DFT results

## SiH2(NHtBu)2 adsorbed on fluorinated bixbyite Y2O3(111), with 3.1 bridging F per nm², molecularly adsorbed at 0.52 per nm²
r2SCAN+rVV10 results
shortest bond from adsorbate N to surface Y: 2.54 Å
shortest bond from adsorbate H to surface Y: 2.34 Å
shortest bond from adsorbate Si to surface O: 1.72 Å
largest change in Si-N bond length on adsorption: 0.109 Å
largest change in Si-H bond length on adsorption: 0.098 Å
largest change in C-N bond length on adsorption: 0.023 Å